Calculated properties

Formula; Case; Functional; Remark; log10 θ_mol,eq (fractional, non-reactive) at 250 °C
Si(100)-(2×1), with one H on each dimer atom; MoO2Cl2 adsorbed, 1.18 nm² cell, gas at 10 Pa; transition-state theory on optB88-vdW//r²SCAN+rVV10; "not checked against measurements; a lower, reacted state exists"; -8.3
Ru(10-10) (clean surface); bis(ethylcyclopentadienyl)ruthenium adsorbed, surface cell area 0.92 nm², p = 10 Pa; transition-state theory on rev-vdW-DF2//r²SCAN+rVV10; "this method missed its lab check on desorption; crowded by its periodic images; its electronic state is in doubt; r2SCAN+rVV10's magnetism here may be an artefact; the adsorbed molecule has a nearly broken bond"; 0.0